First-principles data

[HSE06 hybrid DFT] c-BN, Ru interstitial defect: d_NN(Ru–B) at q = +2 = 1.90 Å, d_NN(Ru–B) at q = +1 = 1.92 Å, d_NN(Ru–B) at q = 0 = 1.93 Å, d_NN(Ru–N) at q = -1 = 1.79 Å, d_NN(Ru–N) at q = -2 = 1.78 Å